Calculated properties

rhombohedral ordered PbS<sub>0.5</sub>Se<sub>0.5</sub> in R-3m by GGA-PBE => a-axis length 4.318 Å, unit cell dimension c 21.16 Å, density ρ 7.661 g/cm^3, mean distance to the closest neighbouring atom 3.035 Å, minimum atomic pair distance r<sub>min</sub> 3.015 Å
monoclinic ordered Ge<sub>0.5</sub>Si<sub>2.5</sub>N<sub>4</sub> in Pm by GGA-PBE => a-axis length 7.742 Å, lattice constant b 2.965 Å, unit cell dimension c 7.770 Å